DFT results

According to r2SCAN, MgNi3B2 (P6422) (remark: may be too low, without LO-TO splitting) has a highest phonon frequency of 722 cm-1.
According to r2SCAN, Ca2SiB2O7 (P-421m) has a highest phonon frequency of 1345 cm-1, a highest longitudinal phonon frequency at gamma of 1343 cm-1, a mean phonon frequency of 530 cm-1, a Debye temperature of the mean phonon frequency of 1017 K, a widest phonon gap of 61 cm-1 and a zero point energy of 98.6 meV/atom.
According to r2SCAN+U, LiMnF$_{4}$ (P2$_{1}$/c) has a highest phonon frequency of 694 cm-1, a highest longitudinal phonon frequency at gamma of 694 cm-1, a mean phonon frequency of 301 cm-1, a Debye temperature of the mean phonon frequency of 578 K, a widest phonon gap of 15 cm-1 and a zero point energy of 56.1 meV/atom.
At the r2SCAN level, In$_{3}$GaP$_{4}$ (P$\bar{4}$3m) shows a highest phonon frequency of 354 cm-1, a highest longitudinal phonon frequency at gamma of 352 cm-1, a mean phonon frequency of 215 cm-1, a Debye temperature of the mean phonon frequency of 413 K, a widest phonon gap of 108 cm-1 and a zero point energy of 40.0 meV/atom.
At the r2SCAN level, Y$_{4}$O$_{4}$S$_{3}$ (Amm2) shows a highest phonon frequency of 613 cm-1, a highest longitudinal phonon frequency at gamma of 572 cm-1, a mean phonon frequency of 284 cm-1, a Debye temperature of the mean phonon frequency of 545 K, a widest phonon gap of 17 cm-1 and a zero point energy of 52.8 meV/atom.
According to r2SCAN+rVV10, CdZn$_{3}$Se$_{4}$ (Amm2) has a highest phonon frequency of 244 cm-1, a highest longitudinal phonon frequency at gamma of 244 cm-1, a mean phonon frequency of 147 cm-1, a Debye temperature of the mean phonon frequency of 281 K, a widest phonon gap of 0 cm-1 and a zero point energy of 27.3 meV/atom.
According to r2SCAN, copper niobate (P$\bar{1}$) has a highest phonon frequency of 903 cm-1, a highest longitudinal phonon frequency at gamma of 903 cm-1, a mean phonon frequency of 377 cm-1, a Debye temperature of the mean phonon frequency of 724 K, a widest phonon gap of 0 cm-1 and a zero point energy of 70.2 meV/atom.
According to r2SCAN, BaBiTaO$_{6}$ (P$\bar{3}$1c) has a highest phonon frequency of 714 cm-1.
According to r2SCAN+rVV10, CmHCl$_{2}$ (R3m) has a highest phonon frequency of 1299 cm-1, a highest longitudinal phonon frequency at gamma of 1299 cm-1, a mean phonon frequency of 388 cm-1, a Debye temperature of the mean phonon frequency of 744 K, a widest phonon gap of 558 cm-1 and a zero point energy of 72.1 meV/atom.
According to r2SCAN+rVV10, Tl$_{2}$PaI$_{2}$Cl$_{4}$ (C2/m) has a highest phonon frequency of 305 cm-1, a highest longitudinal phonon frequency at gamma of 305 cm-1, a mean phonon frequency of 98 cm-1, a Debye temperature of the mean phonon frequency of 187 K, a widest phonon gap of 75 cm-1 and a zero point energy of 18.2 meV/atom.
According to r2SCAN, Ag6GeF12 (R-3) (remark: may be too low, without LO-TO splitting) has a highest phonon frequency of 597 cm-1.
At the r2SCAN level, europium iron arsenide (I4/mmm) (remark: may be too low, without LO-TO splitting) shows a highest phonon frequency of 279 cm-1.
At the r2SCAN level, LiCa3OsO6 (R-3c) shows a highest phonon frequency of 744 cm-1, a mean phonon frequency of 322 cm-1, a Debye temperature of the mean phonon frequency of 618 K, a widest phonon gap of 114 cm-1, a zero point energy of 60.0 meV/atom and an isochoric specific heat at 298 K of 0.532 J/(g K).
According to r2SCAN, Li$_{3}$Sc(BO$_{3}$)$_{2}$ (P2$_{1}$/c) has a highest phonon frequency of 1412 cm-1, a highest longitudinal phonon frequency at gamma of 1412 cm-1, a mean phonon frequency of 517 cm-1, a Debye temperature of the mean phonon frequency of 991 K, a widest phonon gap of 238 cm-1 and a zero point energy of 96.1 meV/atom.
According to r2SCAN+U, V$_{2}$F$_{7}$ (C2/c) has a highest phonon frequency of 822 cm-1, a highest longitudinal phonon frequency at gamma of 822 cm-1, a mean phonon frequency of 311 cm-1, a Debye temperature of the mean phonon frequency of 597 K, a widest phonon gap of 69 cm-1 and a zero point energy of 57.9 meV/atom.
At the r2SCAN+U+rVV10 level, cesium manganese trichloride (R$\bar{3}$m) shows a highest phonon frequency of 299 cm-1, a highest longitudinal phonon frequency at gamma of 299 cm-1, a mean phonon frequency of 132 cm-1, a Debye temperature of the mean phonon frequency of 252 K, a widest phonon gap of 0 cm-1 and a zero point energy of 24.5 meV/atom.
According to r2SCAN, YSc$_{3}$(BO$_{3}$)$_{4}$ (P$\bar{1}$) has a highest phonon frequency of 1382 cm-1, a highest longitudinal phonon frequency at gamma of 1382 cm-1, a mean phonon frequency of 526 cm-1, a Debye temperature of the mean phonon frequency of 1010 K, a widest phonon gap of 256 cm-1 and a zero point energy of 97.9 meV/atom.
At the r2SCAN+U level, MnB$_{2}$S$_{4}$O$_{16}$ (P2$_{1}$/c) shows a highest phonon frequency of 1408 cm-1, a highest longitudinal phonon frequency at gamma of 1406 cm-1, a mean phonon frequency of 580 cm-1, a Debye temperature of the mean phonon frequency of 1112 K, a widest phonon gap of 120 cm-1 and a zero point energy of 107.8 meV/atom.
According to r2SCAN, LaCo2As2 (I4/mmm) has a highest phonon frequency of 272 cm-1, a mean phonon frequency of 167 cm-1, a Debye temperature of the mean phonon frequency of 320 K, a widest phonon gap of 0 cm-1, a zero point energy of 31.0 meV/atom and an isochoric specific heat at 298 K of 0.288 J/(g K).
At the r2SCAN level, Cd2V2O7 (C2/m) shows a highest phonon frequency of 996 cm-1, a highest longitudinal phonon frequency at gamma of 996 cm-1, a mean phonon frequency of 361 cm-1, a Debye temperature of the mean phonon frequency of 692 K, a widest phonon gap of 212 cm-1 and a zero point energy of 67.1 meV/atom.
According to r2SCAN, Mn$_{4}$Al$_{3}$ (C2/m) has a highest phonon frequency of 347 cm-1, a mean phonon frequency of 212 cm-1, a Debye temperature of the mean phonon frequency of 407 K, a widest phonon gap of 0 cm-1, a zero point energy of 39.4 meV/atom and an isochoric specific heat at 298 K of 0.528 J/(g K).
According to r2SCAN, Mg$_{2}$Al$_{3}$TiS$_{8}$ (R$\bar{3}$m) has a highest phonon frequency of 455 cm-1, a highest longitudinal phonon frequency at gamma of 455 cm-1, a mean phonon frequency of 257 cm-1, a Debye temperature of the mean phonon frequency of 494 K, a widest phonon gap of 0 cm-1 and a zero point energy of 47.9 meV/atom.
According to r2SCAN, YCuF$_{6}$ (R$\bar{3}$) has a highest phonon frequency of 602 cm-1, a highest longitudinal phonon frequency at gamma of 597 cm-1, a mean phonon frequency of 278 cm-1, a Debye temperature of the mean phonon frequency of 532 K, a widest phonon gap of 78 cm-1 and a zero point energy of 51.6 meV/atom.
At the r2SCAN+rVV10 level, AgCd$_{2}$InS$_{4}$ (Cm) shows a highest phonon frequency of 347 cm-1, a highest longitudinal phonon frequency at gamma of 343 cm-1, a mean phonon frequency of 173 cm-1, a Debye temperature of the mean phonon frequency of 331 K, a widest phonon gap of 66 cm-1 and a zero point energy of 32.1 meV/atom.